Calculated properties

O5 S1 Sc2 Sr3 [P4/mmm, No. 123] ((001) in-plane biaxial strain of +2.25%, no out-of-plane cell relaxation) was studied in PBEsol, where its frequency of the lowest Γ-point optical mode (negative values denote imaginary frequencies) equals -52.55 1/cm, its mean electronic dielectric constant ε_∞ equals 4.650, its static refractive index n(0) averaged over directions equals 2.156 and its linear birefringence (e-ray index minus o-ray index) equals -0.009.